[r2SCAN+D4] LiI3 (P-62m): least plasma energy over polarisations = 0.14 eV, plasmonic quality −ε1/ε2 at 633 nm = 9.68, reflectance at 633 nm = 38 %, share of sunlight that a flat surface absorbs = 62 %
[r2SCAN with independent particles and HSE06's gap, at long wavelengths] Sr3Al2O5Te (No. 198): long-wave birefringence by independent particles = 0.000, long-wave refractive index by independent particles = 1.87
[DFT (r2SCAN)] potassium sodium hexafluorosilicate (No. 216): density = 2.73 g/cm³, energy above competing phases = 15 meV/atom, cohesive energy = 4.69 eV/atom
[r2SCAN, averaged at 300 K] CaZn2AsP (No. 62): mean hole mass = 0.40 mₑ
[DFT (r2SCAN)] sodium zinc nitride (NaZnN) (No. 131): formation energy = -0.05 eV/atom
[hybrid DFT (HSE06)] lithium zinc phosphide (Li4ZnP2) (No. 160): theoretical band gap = 1.95 eV
[hybrid DFT (HSE06)] SnSb2Te4 (R-3m): theoretical band gap = 0.46 eV
[DFT (r2SCAN)] Ba2ZnTeO6 (No. 166): volume = 14.1 Å³/atom
[DFT-PBEsol] lithium tin antimonide (Li2Sn4Sb3) (No. 166): theoretical band gap = 0.00 eV
[hybrid DFT (HSE06)] PbAs2O6 (No. 162): theoretical least direct gap = 4.24 eV
[DFT (LDA)] SrZnOTe (No. 160): volume = 21.9 Å³/atom
[DFT (r2SCAN)] cesium sodium silver telluride (CsNaAg2Te2) (No. 140): formation energy = -0.66 eV/atom